## MnS [#139]
DFT (PBEsol) results
magnetic moment: 2.07 μ_B/atom